Nb₂Ni₂Sn in Cmmm, No. 65 by r²SCAN => permittivity at 633 nm (ε1) 6.2, permittivity at 633 nm (ε2) 27
LuCuSb₂ in P4/nmm, No. 129 by r²SCAN => permittivity at 633 nm (ε1) 5.8, permittivity at 633 nm (ε2) 16
Pd₆Au₅Ga in Immm, No. 71 by r²SCAN => permittivity at 633 nm (ε1) -8.7, permittivity at 633 nm (ε2) 18
TaNb₂AlB₈ in P6/mmm, No. 191 by r²SCAN => permittivity at 633 nm (ε1) -6.2, permittivity at 633 nm (ε2) 22
PtSn4-type IrSn₄ by r²SCAN => permittivity at 633 nm (ε1) 5.2, permittivity at 633 nm (ε2) 27
LaYPt₂Si₂ in P-3m1, No. 164 by r²SCAN => permittivity at 633 nm (ε1) -7.8, permittivity at 633 nm (ε2) 10
Y₂Ga₂Al₃ in C2/m, No. 12 by r²SCAN => permittivity at 633 nm (ε1) 0.67, permittivity at 633 nm (ε2) 27
YCu₂Zn₂ in I4/mmm, No. 139 by r²SCAN => permittivity at 633 nm (ε1) -14, permittivity at 633 nm (ε2) 7.6
Sr3Pt7Al2 in R-3m by r²SCAN => permittivity at 633 nm (ε1) -4.4, permittivity at 633 nm (ε2) 17
Hf₃Nb₂In₃ in Immm, No. 71 by r²SCAN => permittivity at 633 nm (ε1) 3.3, permittivity at 633 nm (ε2) 29
ZrRhCu in Cmcm, No. 63 by r²SCAN => permittivity at 633 nm (ε1) -0.97, permittivity at 633 nm (ε2) 21
β-Sb₂Te₃ by r2SCAN+rVV10 => permittivity at 633 nm (ε1) -21, permittivity at 633 nm (ε2) 36